Simulation summary

[ωB97X-D3(BJ)] complex of HfH2F2 with SiH3F formed when HfHF3 and SiH4 exchange ligands in the gas phase, 2S+1 = 1: distance between the Hf and F atoms whose bond is broken in the reaction = 2.34 Å, hafnium-fluorine bond order from Mayer analysis for the bond that the reaction breaks = 0.21, distance between the Si and H atoms whose bond is broken in the reaction = 2.67 Å, silicon-hydrogen bond order from Mayer analysis for the bond that the reaction breaks = 0.05, d(Hf–H) for the bond formed by the reaction = 1.88 Å, Hf–H Mayer BO (bond made in the reaction) = 0.90